{"formula": "sulfur at the Σ19 (331)[1-10] symmetric tilt grain boundary in face-centered cubic copper", "case": "1.11 nm² per solute atom", "xc": "DFT-r2SCAN", "remark": "not checked against measurements", "surface segregation energy from a substitutional site in bulk Cu, solute at its most stable site on either fracture surface (negative if bound) [eV]": -2.52}